Calculated properties

HISS gives H_O in low-density a-InGaZnO4 (4.75 g/cm³) (mean of the values at the individual sites) (remark: a learned potential made the glass; not checked against measurements; leaves out levels buried in the valence band, so may be too shallow; some of its traps are shallow in r2SCAN, and may ionise in a larger cell) an ε_def − E_CBM (occupied Kohn-Sham level), q = -1 of -1.14 eV. HISS predicts that O_i in a-In-Ga-Zn-O (In:Ga:Zn = 3:1:1) (at a site where it rests at charge 0 as a peroxide ion, with O bonded to Zn at 2.00 Å, In at 2.19 Å, In at 2.21 Å, and O bonded to In at 2.33 Å, In at 2.42 Å, Zn at 2.50 Å, In at 2.55 Å, Fermi level at the conduction band minimum, against ½O2) (remark: a learned potential made the glass; not checked against measurements, and a related check on crystals missed; a single hole may be bound too weakly; one site in one model) has an E_f (q = -1) of -0.24 eV. DFT-r2SCAN gives Mo in Im-3m (in shear on (110) along [001], other stresses relaxed) a bond length d of the most stretched Mo–Mo pair at a shear strain of 38.5% of 3.427 Å. DFT-r2SCAN predicts that an O atom (bonded to 1 In and 2 Ga; 3.06 Å from the defect) at an O vacancy (charge +2; the missing O was bonded to 1 In and 2 Ga; nearest metals Ga at 2.1 Å, In at 2.1 Å, Ga at 2.2 Å, Ga at 2.6 Å and Ga at 3.4 Å) in amorphous oxide of In and Ga in the atomic ratio 1:2 (remark: such values missed their lab check; a learned potential made the glass; includes a lasting rearrangement of the glass) has a ¹⁷O C_Q of 4.96 MHz and a η (EFG) of 0.59. transition-state theory on rev-vdW-DF2//r2SCAN+rVV10 predicts that the reaction Cl* + H* → HCl(g) (recombinative desorption) at the two atoms of one dimer (Ge-Cl and Ge-H) on otherwise H-covered Si(001)-2×1, with its top three layers of Ge (in-plane supercell area 2.36 nm²) (remark: r2SCAN+rVV10 missed its lab check on barriers; the products lie above the transition state) has a decadic logarithm of the kinetic constant for passing over the barrier, k in s⁻¹, at 400 °C of 2.2, a decadic logarithm of the kinetic constant for passing over the barrier, k in s⁻¹, at 600 °C of 4.8, a decadic logarithm of the kinetic constant for passing over the barrier, k in s⁻¹, at 800 °C of 6.3 and a decadic logarithm of the kinetic constant for passing over the barrier, k in s⁻¹, at 1000 °C of 7.4. r2SCAN ΔSCF on r2SCAN+rVV10 geometries predicts that a surface Al atom (bonded to 6 Ru and 4 Al, and to Ta of the adsorbate; level with the adsorbate-free surface's top heavy atom; one of 2 alike) beside reacted TaCl5 (split into Cl4Ta (on Al and Ru) and Cl (on Al and Ru)) on bare RuAl(110) (coverage 1.00 per nm²) (remark: its lab check passed, but had no case like this; its calibration, in a metal, may not carry over; other products may be lower) has a binding energy of the Al 2p3/2 photoemission line (zero at the Fermi level, calibrated using one measured line) of 71.91 eV. r2SCAN ΔSCF on r2SCAN+rVV10 geometries gives a surface In atom (bonded to 3 As; 0.7 Å below the surface's top heavy atom; one of 6 alike) of bare InAs (110) substrate (remark: its calibration, in a metal, may not carry over) an In 3d5/2 BE (vs. E_vac, one-point calibration to experiment) of 449.32 eV. HSE06 + Boltzmann transport with a constant mean free path gives monoclinic CoSb2 (crystal structure from r2SCAN, cell edges b, a, c in order of increasing length) (remark: the same calculation in r2SCAN missed its lab check) a single-band carrier concentration at 295 K from the absolute value of the mean RH of 0.266 ×10²² cm⁻³ and a carrier Hall mobility normalised to a mean free path of 1 nm at 295 K of 2.62 cm²/(V s). transition-state theory on HSE06-D3(BJ)//r2SCAN+rVV10 predicts that the reaction N-H* + HfCp(NMe2)3 → N-Hf(C5H5)(NMe2)2* + HNMe2 (HfCp(NMe2)3 = (cyclopentadienyl)tris(dimethylamido)hafnium) at a full inhibitor layer of benzenethiol (bound by PhSH + NH2* → C6H5S* + NH3; 3.4 per nm²), less one molecule per cell, on amorphous Si3N4 with 4.3 NH2 and 4.3 NH per nm² (1.16 nm² cell, gas at 10 Pa) (remark: not checked against measurements; its edge-sharing tetrahedra may be unusually reactive; one patch of a glass that a learned potential made; the slab has a lower form; with estimated vibrations) has an activation energy of the reaction from the adsorbed state, from the local Arrhenius slope at 250 °C of 1.72 eV, a decadic logarithm of the rate coefficient in s⁻¹ for reaction out of the adsorbed state at 250 °C of -6.7, a log kb (base 10, backward reaction, s⁻¹) at 250 °C of 11.8 and a log10 γ (γ = reaction probability per collision) at 250 °C of -18.1. r2SCAN on r2SCAN+rVV10 geometries predicts that a C atom (bonded to H, N and 2 C; C-N 1.45 Å, C-C 1.52 to 1.53 Å) of gaseous N,N'-diisopropylformamidine (HiPr-fmd) (isolated molecule) has a Bader atomic charge q(C) in the electronic ground state of 0.45 e and a net Bader charge of the core-ionized carbon atom, core-hole charge included of -0.69 e. r2SCAN+rVV10 gives the band of the torsion of OH bonded to Hf (mixed with the Hf-O stretch of OH bonded to Hf; one mode per cell) at the reacting site before the step O-H* + SiMe2(NMe2)2 → O-SiMe2(NMe2)* + HNMe2 on HfO2(-111) (monoclinic, hydroxylated, terminal OH 2.3/nm², bridging OH 2.3/nm²) (1.3 nm² per periodic cell) (remark: not checked against measurements) an IR intensity per cell from the dynamic dipole normal to the surface of 61 km/mol. PBE0-D3(BJ) gives gaseous NbF5(thf) (thf: tetrahydrofuran) a permanent dipole moment of 6.08 D, a HOMO energy, E_HOMO of -8.98 eV, a calculated E_LUMO − E_HOMO of 6.59 eV, a zero-point energy (ZPE) of 343.6 kJ mol⁻¹, a S⦵(298 K) of 477 J/(mol K) and a harmonic vibrational frequency of the most intense IR band of 674 1/cm. r2SCAN+rVV10//rev-vdW-DF2 gives H2 adsorbed on Rh(111) (remark: the same calculation in rev-vdW-DF2 missed its lab check on binding energies; the slab's lower magnetic state isn't used) a Gibbs adsorption energy within the harmonic approximation at 200 °C and 10 Pa of 0.25 eV, a Gibbs adsorption energy within the harmonic approximation at 300 °C and 10 Pa of 0.44 eV and a Gibbs adsorption energy within the harmonic approximation at 400 °C and 10 Pa of 0.62 eV. PBE0-D3(BJ)//ωB97X-D3(BJ) gives the gas-phase dissociative electron attachment e⁻ + GaMe(OH) → Ga(OH) + CH3⁻ (remark: not checked against measurements) a thermodynamic threshold (T = 0 K) of 1.03 eV. LAK on r2SCAN geometries gives an In atom (neighbours O at 2.05, 2.06, 2.15, 2.20 and 2.33 Å; nearest metal Ga at 3.17 Å; 5.07 Å from the defect) at an O vacancy (charge +1; the missing O was bonded to 2 Ga and 1 Zn; nearest metals Ga at 1.8 Å, Ga at 1.9 Å, Zn at 2.7 Å, Ga at 3.5 Å and Zn at 3.6 Å) in non-crystalline In–Ga–Zn oxide with [In]:[Ga]:[Zn] = 1:3:2 (remark: not checked against measurements; a learned potential made the glass; the isotropic part lacks core polarization; this form is never the stable one in HSE06) a ¹¹⁵In Fermi contact hyperfine coupling of 65.9 MHz, a ¹¹⁵In hyperfine interaction along the principal axis of weakest coupling of 61.5 MHz, a principal value of A(¹¹⁵In) with the second-largest magnitude of 61.9 MHz and a ¹¹⁵In hyperfine coupling tensor principal component (largest in magnitude) of 74.4 MHz. HSE06 (relaxed in HSE06) predicts that the nitrogen-on-oxygen substitutional defect in amorphous indium-gallium-zinc oxide (In:Ga:Zn molar ratio of 2:2:1) (mean of the values at the individual sites) (remark: a learned potential made the glass; not checked against measurements, and a related check on crystals missed) has a (1+/0) defect level below the bottom of the conduction band of 0.97 eV, a (0/1-) defect level below the bottom of the conduction band of 0.81 eV, a (1+/1-) defect level above the top of the valence band of 1.67 eV, a (1+/0) defect level above the top of the valence band of 1.59 eV and a (0/1-) defect level above the top of the valence band of 1.74 eV.